DFT results

Compound	Symmetry	Case	Theory	Remark	Result
Al3CuNiPt	P3m1, trigonal	-	EAM (force field)	without LO-TO splitting	highest optical phonon frequency at Γ 293 cm-1
Al2ScN3	I-4m2, tetragonal	10 GPa	WC	-	mean atomic volume 11.2 Å3/atom